PtPb [P63/mmc]
functional: PBEsol
density of states within about 0.2 eV of the Fermi level: 0.473 states/eV per atom

Ni3Cu3Sn2 [Pmm2], applied [010]–[001] shear of +1.5%
functional: PBE
density of states within about 0.2 eV of the Fermi level: 0.541 states/eV per atom
energy relative to the unstrained cell: 0.372 meV/atom
shear stress: 0.582 GPa

NiFe [Pm-3m]
functional: PBEsol
density of states within about 0.2 eV of the Fermi level: 1.598 states/eV per atom
mean Fermi velocity: 2.603 10⁵ m/s
spin polarisation near the Fermi level: -79.03 %
largest spin moment on one atom: 2.727 μB
expt.: Fe0.5Ni0.5 (alloy, Fm-3m): ordered moment = 2.54 μB (single crystal, for Fe, 300 K, disordered, neutron scattering)

Nb2ZrO6 [Immm], -2.25% biaxial strain in (001), no Poisson relaxation
functional: PBE
density of states within about 0.2 eV of the Fermi level: 0.954 states/eV per atom
mean in-plane stress, positive in tension: -14.22 GPa